Calculated properties

| Crystal | Method | Remark | Ed (hopping, easiest direction) [eV] |
|---|---|---|---|
| a single P adatom on bare TiN(100) | r2SCAN+rVV10 | this method missed its lab check on barriers; the program warned about an electronic state | 1.321 |
| Cl adatom on Ru(0001) | r2SCAN+rVV10 | this method missed its lab check on barriers; the program warned about an electronic state | 0.211 |